monoclinic Ba2ZnSi2O7 [C2/c] was studied in r²SCAN shifted to the HSE06 gap, where its real part of the refractive index at 589 nm with the electric field 47° off the a axis equals 1.71, its n at 589 nm along the indicatrix axis 26° from the crystallographic c axis equals 1.72 and its real part of the refractive index for E ∥ b at 589 nm equals 1.73. Within r²SCAN+rVV10 shifted to the HSE06 gap, orthorhombic Na2RaCl4 [Cmcm] is found to have a real part of the refractive index for E ∥ a at 589 nm of 1.71, a real part of the refractive index for E ∥ b at 589 nm of 1.69 and an index of refraction for c-polarized light (589 nm) of 1.69. monoclinic zinc aluminum sulfide (ZnAl2S4) [Pm] was studied in r²SCAN shifted to the HSE06 gap, where its real part of the refractive index for E ∥ b at 589 nm equals 2.23, its refractive index at 589 nm nearly normal to the ab plane equals 2.28 and its real part of the refractive index at 589 nm with the electric field 5° off the a axis equals 2.31. Within r²SCAN shifted to the HSE06 gap, monoclinic Rb2Na2OsO6 [C2/m] is found to have a real part of the refractive index at 589 nm with the electric field 4° off the a axis of 2.28, a refractive index at 589 nm nearly normal to the ab plane of 2.31 and a real part of the refractive index for E ∥ b at 589 nm of 2.35. monoclinic AgUVO6 [P2_1/c] was studied in r²SCAN shifted to the HSE06 gap, where its n at 589 nm along the indicatrix axis 35° from the crystallographic c axis equals 2.14, its real part of the refractive index for E ∥ b at 589 nm equals 2.15 and its real part of the refractive index at 589 nm with the electric field 29° off the a axis equals 2.29. rhombohedral Cs2K2HgBi2 [R-3m] was studied in r²SCAN+rVV10 shifted to the HSE06 gap, where its refractive index for 589 nm light polarised normal to the c axis equals 2.63 and its index of refraction for c-polarized light (589 nm) equals 5.06. Within r²SCAN+U shifted to the HSE06 gap, Nd2MgFeO6 [P21/c] is found to have a refractive index for 589 nm light polarised at an angle of 27° to the b-axis of 2.39, a real part of the refractive index at 589 nm with the electric field 26° off the a axis of 2.71 and a refractive index at 589 nm nearly normal to the ab plane of 3.04. Within r²SCAN+rVV10 shifted to the HSE06 gap, TlMgPO4·6H2O [Pmn21] is found to have a real part of the refractive index for E ∥ a at 589 nm of 1.61, a real part of the refractive index for E ∥ b at 589 nm of 1.62 and an index of refraction for c-polarized light (589 nm) of 1.62. Within r²SCAN shifted to the HSE06 gap, monoclinic double perovskite strontium gadolinium tantalate is found to have a refractive index at 589 nm nearly normal to the ab plane of 2.00, a real part of the refractive index for E ∥ b at 589 nm of 2.00 and a real part of the refractive index at 589 nm with the electric field 4° off the a axis of 2.01. Within r²SCAN+rVV10 shifted to the HSE06 gap, monoclinic Ge(NH3)2F4 [P2_1/c] is found to have a n at 589 nm along the indicatrix axis 34° from the crystallographic c axis of 1.45, a real part of the refractive index at 589 nm with the electric field 25° off the a axis of 1.46 and a real part of the refractive index for E ∥ b at 589 nm of 1.47. triclinic K7Ag3O8 [P1] was studied in r²SCAN shifted to the HSE06 gap, where its real part of the refractive index at 589 nm with the electric field 46° off the a axis equals 1.68, its refractive index for 589 nm light polarised at an angle of 27° to the b-axis equals 2.12 and its real part of the refractive index at 589 nm with the electric field 44° off the a axis equals 2.33. Within r²SCAN shifted to the HSE06 gap, monoclinic LiGaTeS [Cc] is found to have a real part of the refractive index at 589 nm with the electric field 23° off the a axis of 2.56, a real part of the refractive index for E ∥ b at 589 nm of 2.60 and a n at 589 nm along the indicatrix axis 59° from the crystallographic c axis of 2.66.